Formula	Space group	System	Theory	Result
AgLiZnGeTe$_4$	I$\bar{4}$	-	PET-OMAD-S (machine-learned potential)	incompressibility 37 GPa
ZrCu$_4$Cd	F$\bar{4}$3m	-	HSE12	calculated band gap 0.00 eV
C$_{12}$H$_{12}$N$_2$Te$_2$	P$\bar{1}$	-	LDA	hole effective mass m$_h$* harmonically averaged over directions 1.214 m_e
Fe$_5$Mn$_3$	I4/mmm	-	MS-B86bl	calculated band gap 0.00 eV
Sr$_2$CaMgCl$_8$	Cmmm	+2% biaxial strain in the (100) plane	PBEsol	calculated band gap 4.72 eV
TaWCo$_9$Cu	R3m	-	r²SCAN	volume per atom 11.5 Å³ per atom
C$_6$H$_9$N$_3$S$_2$	P2$_1$	+1.2% biaxial strain in the (001) plane	HSE12	effective mass of electrons 2.25 m_e
Co$_5$Ni$_3$	Cmmm	+2.25% uniaxial strain along [100], other dimensions held	r²SCAN	average nearest-neighbor distance 2.464 Å; distance from nickel to the closest atom in its first coordination shell 2.455 Å; maximum first-shell bond length around nickel 2.516 Å
beta-aluminium titanate	-	-	PBEsol	effective mass of electrons 2.45 m_e
BaFeSeO6	P312	on the lattice of BaFeTeO6	mBEEF	net magnetization 0.22 μB per atom
Ti3Fe8Al	P3m1	-	MACE-MPA-0 (machine-learned potential)	modulus of rigidity (Hill average) 68.43 GPa; polycrystalline Young's modulus (Hill) 172.1 GPa; elastic tensor component C$_{11}$ 213.3 GPa; elastic tensor component C$_{12}$ 70.02 GPa; elastic tensor component C$_{13}$ 65.25 GPa; elastic tensor component C$_{33}$ 238.9 GPa
MgV$_2$O$_2$F$_8$	C2/m	-	PET-MAD-S 1.6+D3(BJ) (machine-learned potential)	volume per atom 13.9 Å³ per atom